## monoclinic CsCaZnCl5 (C2/c, monoclinic)
r2SCAN+rVV10 results
εp of occupied Cs states: -5.51 eV
energy of the Cl p band bottom relative to the Cs p band top: 2.29 eV

## trigonal Cs2HfF6 (P-3m1, trigonal)
r2SCAN results
εp of occupied Cs states: -3.83 eV

## Cs2GeF6 (Fm-3m)
r2SCAN results
εp of occupied Cs states: -3.83 eV

## CsSrCl3 (Cmcm)
r2SCAN+rVV10 results
εp of occupied Cs states: -5.66 eV
energy of the Cl p band bottom relative to the Cs p band top: 4.09 eV

## trigonal CsKZrF6 (P3m1, trigonal)
r2SCAN results
εp of occupied Cs states: -3.53 eV

## Cs2LiScF6 (Fm-3m)
r2SCAN results
εp of occupied Cs states: -3.74 eV

## cubic perovskite CsCaCl3 (Pm-3m, cubic)
r2SCAN+rVV10 results
εp of occupied Cs states: -5.86 eV
energy of the Cl p band bottom relative to the Cs p band top: 4.01 eV